Simulation summary

formula  space group  theory  formation energy [eV/atom]
ordered Ir2Mg0.5Zn0.5Al  #139  r²SCAN  -0.73
Ca3NbFe2S9  #164  PET-OMat-S (machine-learned potential)  -0.83